Computed values

Formula; System; Method; ZPL of the conduction-band-to-defect transition (initial charge state -1) [eV]; Reorganization energy for electron capture by the q = -1 defect [eV]; Mean energy of the phonons coupled to electron capture by a center of charge -1 [meV]; Lower bound on the Huang–Rhys factor S for electron capture in charge state -1; Classical electron capture barrier ΔEb (initial charge -1) [eV]; Emission peak energy for radiative electron capture in charge state -1 [eV]
wollastonite-1A (CaSiO₃); Ca-site vacancy (VCa), on the 2i (0.03, 0.25, 0.01) site; r²SCAN with HSE06 band edges; 3.99; 1.23; 69; 17.9; 1.53; 2.75